DFT-r2SCAN predicts that As1 Ca5 N5 (Pbcm) has a nearest neighbours (As–N) of 1.81 Å and a nearest neighbours (Ca–N) of 2.35 Å.
r2SCAN+rVV10 gives Ca1 Po4 Sc2 (P2/m) a nearest neighbours (Sc–Po) of 2.95 Å and a nearest neighbours (Ca–Po) of 3.15 Å.